{"formula": "Co2InBr8", "sg": "C2/m", "xc": "r2SCAN+U+rVV10", "electron effective mass along b [m0]": 0.66, "me* (7° from c*) [m0]": 25}
{"formula": "Sr4P2BrCl", "sg": "P2/m", "xc": "r2SCAN+rVV10", "elastic tensor component C11 [GPa]": 73.0, "elastic tensor component C12 [GPa]": 20.8, "elastic tensor component C13 [GPa]": 21.3, "elastic tensor component C22 [GPa]": 73.1, "elastic tensor component C23 [GPa]": 21.4, "elastic tensor component C33 [GPa]": 48.6}
{"formula": "Tl2TiI4Cl2", "sg": "#12", "xc": "r2SCAN with spin–orbit coupling", "VB spin splitting [meV]": 0.00, "k-linear spin-splitting coefficient of the valence band [eV Å]": 0.00, "conduction-band spin splitting [meV]": 0.00, "SOC-induced spin-splitting parameter α (conduction band) [eV Å]": 0.00}
{"formula": "CaEuH2I2", "sg": "#99", "xc": "r2SCAN+rVV10 shifted to the HSE06 gap", "ordinary refractive index at 589 nm": 2.16, "index of refraction for c-polarized light (589 nm)": 2.12}